Simulation summary

crystal & space group & system & method & remark & result \\
\hline
RbGdTe$_4$ & P4/nbm & (101) facet, Te-terminated, with Te and RbGd beneath, from the bulk band edges & HSE06 & - & electron affinity (EA) 3.20 eV \\
CuAu-ordered Ga$_2$AsP & P$\bar{4}$m2 & Ga vacancy hopping, ion charge: 3, path: the easiest that leads in all three directions & r²SCAN on a learned potential's paths & - & energy barrier for 3D migration 2.27 eV \\
Na5Hf2F13 & C2/m & O on F's site, site 2d at 0 0.5 0.5 & r²SCAN with HSE06 band edges & - & number of unpaired spins in charge state +1 2; number of unpaired spins in charge state 0 1; number of unpaired spins in charge state -1 0.00 \\
Y2O3 & - & K migration by the interstitial mechanism, bixbyite, charge +1 & HSE06 & this method missed its lab check & 3D migration barrier 1.51 eV \\